Calculated properties

We ran PBEsol on Sr2MgGeN [P21/m] and found that its computed bandgap energy is 0.00 eV.